DFT results

Crystal, Symmetry, System, Functional, Remark, Result
NdNiB5O10(10-2) surface, "P2_1/c, monoclinic", terminated by O over Nd, r²SCAN+U, 4f levels left out, calculated gap at face 3.64 eV
Cu2Cr3HfS8, "Pmna, orthorhombic", "neutral hafnium monovacancy, hafnium chemical potential at its upper limit", DFT-r2SCAN, -, unrelaxed formation energy 8.00 eV; change of net moment -4 μB
TaVO5(101) surface, "Pnma, orthorhombic", terminated by half a plane of O over Ta, DFT-r2SCAN, -, surface energy 1.0 J/m2
α-Al2O3, R-3c, Cl on O's site next to Mg on Al's site, DFT-HSE06, -, net spin moment (charge +2) 2 μB; net spin moment (charge 0) 0 μB
Y2OS2(100) surface, "P2_1/c, monoclinic", terminated by S over Y, DFT-r2SCAN, -, outer atoms move out from slab middle (S) -0.07 Å
4H-SiC, -, "antisite silicon on the carbon sublattice, 2a (0, 0, 0.19)", DFT-HSE06, -, transition level above valence band (+1/0) 0.33 eV; transition level below conduction band (+1/0) 2.81 eV
Cu2Nb8O21, "C2/m, monoclinic", "copper vacancy hopping, ion charge: 1, path: the easiest", r²SCAN on a learned potential's paths, -, migration barrier 1.13 eV
3C-GaP, -, cadmium-silicon pair (Cd_Ga–Si_Ga), DFT-HSE06, -, binding energy (positive if they attract) (Fermi level at the valence band's top) 0.39 eV; binding energy (positive if they attract) (Fermi level at mid-gap) 0.39 eV; binding energy (positive if they attract) (Fermi level at the conduction band's bottom) 0.39 eV; binding energy (positive if they attract) (between neutral defects) 2.63 eV
BaNi2S4, P21/m, "(001) surface, ending in Ba (out of BaS) over S (out of BaS) and S", DFT-r2SCAN, -, surface energy 0.6 J/m2
Tl2TeO3, "P2_1/c, monoclinic", "chromium dopant on a tellurium site, defect formation energy minimized over growth conditions", r²SCAN+rVV10 with HSE06 band edges, -, formation energy with Fermi level in mid gap 1.39 eV
SrRuO3, "Pnma, orthorhombic", Cu at infinite dilution, DFT-r2SCAN, it replaces Ru; with a chemical potential of -1.27 eV for the replaced atom, heat of solution from its element -0.61 eV
niningerite (MgS), -, vanadium dopant on a magnesium site, r²SCAN with HSE06 band edges, -, emission width at 300 K (electron capture at charge +1) 0.41 eV
HfxCr1−xO2 (x = 0.938), "P2_1/c, monoclinic", random substitutional alloy, DFT-r2SCAN, -, volume 11 Å³/atom
BaZnO2, "P3_121, trigonal", native oxygen interstitial, DFT-HSE06, -, transition level above valence band (0/-2) 1.77 eV; transition level below conduction band (0/-2) 2.17 eV
BiSc6S4, Cmcm, "(130) surface, ending in half a plane of Bi over Sc", DFT-r2SCAN, -, tensile surface stress averaged over directions 1.7 N/m
FeB4, Pnnm, "(010) surface, ending in half a plane of Fe over B", DFT-r2SCAN, -, outer atoms move out from slab middle (Fe) 0.00 Å
NaBaP3O9, "P2_12_12_1, orthorhombic", "fluorine dopant on an oxygen site, 4a site at x = 0.01, y = 0.06, z = 0.93, growth conditions giving the lowest defect formation energy", r²SCAN with HSE06 band edges, -, formation energy with Fermi level in mid gap 0.88 eV
Ge2.667Si0.333N4, P63/m, random alloy, DFT-r2SCAN, -, mixing energy 3.0 meV/atom; interaction parameter 0.071 eV per shared site; density 5.08 g/cm³; volume above Vegard's law -0.1 %
La2TiVO6(10-1) surface, "P2_1/c, monoclinic", "terminated by O over O and O, from the bulk band edges", r²SCAN+U, -, electron affinity 2.2 eV
Mg2InSbO6(11-20) surface, "R3, rhombohedral", "terminated by O over O and O and, on the other side, terminated by O over O, O and Mg2InSb", DFT-r2SCAN, -, mean surface energy 1.69 J/m²; filled surface states above valence top 0.97 eV; empty surface states below conduction bottom 0.17 eV; mean tensile surface stress averaged over directions 1.6 N/m
MgCdS2, P-4m2, "(100) surface, ending in CdS over MgS, from the bulk band edges", DFT-HSE06, -, electron affinity 3.9 eV
C21H14BrClN2, P-1, Se on Cl's site, r²SCAN+rVV10 with HSE06 band edges, -, unpaired electrons (charge +1) 0.00; unpaired electrons (charge 0) 1; unpaired electrons (charge -1) 0.00
sulvanite-type Cu3VTe4, "P-43m, cubic", antisite vanadium on the copper sublattice, r²SCAN+rVV10 with HSE06 band edges, -, transition level above valence band (+1/0) 0.43 eV; transition level below conduction band (+1/0) 0.67 eV; transition level above valence band (0/-1) 0.80 eV; transition level below conduction band (0/-1) 0.29 eV; transition level above valence band (-1/-2) 1.05 eV; transition level below conduction band (-1/-2) 0.05 eV
Li2SrGeS4, "I-42m, tetragonal", "lanthanum dopant on a strontium site, defect formation energy minimized over growth conditions", r²SCAN with HSE06 band edges, further charges may be stable, formation energy with Fermi level in mid gap 0.13 eV